TaSe2, sheet, +2% uniaxial strain in its plane, at right angles to a shortest lattice vector, other dimensions held / PET-MAD-S 1.6 (machine-learned potential) / lowest zone-center optical phonon frequency (negative if imaginary) 122.9 cm^-1
LiAsSe2 (Cm, No. 8) / MACE-MPA-0+D3(BJ) (machine-learned potential) / lowest zone-center optical phonon frequency (negative if imaginary) 51.43 cm^-1
AuAgSn2 (P3m1) / SevenNet-l3i5 (machine-learned potential) / lowest zone-center optical phonon frequency (negative if imaginary) 23.09 cm^-1
SnSi3C2Ge2 (Pmm2, No. 25) / MACE-MPA-0 (machine-learned potential) (remark: doubtful: it relaxed to a cell whose proportions differ from the given one's by over 8%) / lowest zone-center optical phonon frequency (negative if imaginary) 40.59 cm^-1
La2Ag3Pd3Al4 (Amm2, No. 38) / MACE-MPA-0 (machine-learned potential) / lowest zone-center optical phonon frequency (negative if imaginary) 53.33 cm^-1
B2 NiAl (Pm-3m), -1.6% biaxial strain in the (111) plane / PET-OMat-S (machine-learned potential) / lowest zone-center optical phonon frequency (negative if imaginary) 285.4 cm^-1
beta-NaS (P63/mmc), -0.5% uniaxial strain along [0001] / GGA-PBE / lowest zone-center optical phonon frequency (negative if imaginary) 67.53 cm^-1
Co3NiAl2 (Amm2) / SevenNet-l3i5 (machine-learned potential) / lowest zone-center optical phonon frequency (negative if imaginary) -25.12 cm^-1
Mo3S4Se2, atomically thin sheet, both in-plane lattice constants changed by +1% / Stillinger-Weber (force field) / lowest zone-center optical phonon frequency (negative if imaginary) 107.9 cm^-1
Cu2O (Pn-3m) / GGA-PBEsol / lowest zone-center optical phonon frequency (negative if imaginary) 64.56 cm^-1
Zr2CuSe4 (Fd-3m, No. 227) / PET-OMAD-S (machine-learned potential) / lowest zone-center optical phonon frequency (negative if imaginary) 66.83 cm^-1
antifluorite Rb2Se (Fm-3m, No. 225) / r²SCAN+D3(BJ)-ATM / lowest zone-center optical phonon frequency (negative if imaginary) 78.57 cm^-1 / average ε∞ 3.110 / directionally averaged long-wavelength refractive index 1.764 / double refraction (ne − no) 0.000
Ge3Si (R3m, No. 160), -2.4% biaxial strain parallel to (11-20) / SevenNet-0 (machine-learned potential) / lowest zone-center optical phonon frequency (negative if imaginary) 72.59 cm^-1
TiSiC2 (P6_3mc, No. 186), +1.6% biaxial (11-20) strain at constant perpendicular cell length / GGA-PBE / lowest zone-center optical phonon frequency (negative if imaginary) 84.31 cm^-1
Ba2IrO4 (I4/mmm), +3% uniaxial strain along [100], other dimensions held / DFT-LDA / lowest zone-center optical phonon frequency (negative if imaginary) 94.18 cm^-1
anatase TiO2 (I41/amd) / DFT-LDA / lowest zone-center optical phonon frequency (negative if imaginary) 157.9 cm^-1